{"formula": "bare W(110) versus amorphous SiO2 with 4.1 OH per nm²", "case": "initial uptake of HfCl4 after the inhibitor bis(dimethylamino)dimethylsilane (100 Pa; a full layer wherever it stays), precursor at 10 Pa", "xc": "transition-state theory on r2SCAN+rVV10 (no better than guessing on published processes)", "remark": "this method missed its lab check on sticking probabilities; first steps on ideal surfaces, not a film's selectivity; one patch of a glass that a learned potential made; the limits are for a further step that takes 1 s or no time; the slab has a lower form; this approach missed its lab check on selectivity; uptake on SiO2 is rough; uptake on W(110) is rough", "log10 uptake-rate ratio, W(110) over SiO2, at 250 °C (lower bound)": -6.0, "log10 uptake-rate ratio, W(110) over SiO2, at 350 °C (lower bound)": -7.4, "upper bound for the uptake rate on W(110) relative to that on SiO2, as log10, at 250 °C": -2.8, "upper bound for the uptake rate on W(110) relative to that on SiO2, as log10, at 350 °C": -2.6}